amorphous Ga-Zn oxide (Ga:Zn = 1:2), O atom (bonded to 4 Zn; 2.86 Å from the defect) at interstitial H (charge -1; as a hydroxyl; nearest metals Zn at 2.4 Å, Zn at 2.4 Å, Ga at 2.5 Å, Zn at 2.9 Å and Zn at 3.1 Å) / DFT-r2SCAN (remark: not checked against measurements; a learned potential made the glass; metals trap two of the electrons, and in HSE06 such forms are almost never as stable as charge +1; includes a lasting rearrangement of the glass; without the cell's charged background, about 0.2 eV higher per unit of positive charge; with the core hole its sign may differ) / initial-state O 1s core-level binding energy shift relative to the O average in the defect-free film: -0.16 eV / initial-state O 1s core-level shift (CLS) from the same atom's binding energy in the pristine structure: 0.14 eV
amorphous indium zinc oxide with an atomic In:Zn ratio of 2:1, O atom (bonded to 3 In; to 4 In without the defect; 2.61 Å from the defect) at an O vacancy (charge +2; the missing O was bonded to 4 In; nearest metals In at 2.3 Å, In at 2.4 Å, In at 2.5 Å, In at 2.8 Å and Zn at 3.4 Å) / DFT-r2SCAN (remark: not checked against measurements; a learned potential made the glass; without the cell's charged background, about 0.2 eV higher per unit of positive charge; with the core hole its sign may differ) / initial-state O 1s core-level binding energy shift relative to the O average in the defect-free film: -0.53 eV / initial-state O 1s core-level shift (CLS) from the same atom's binding energy in the pristine structure: 0.06 eV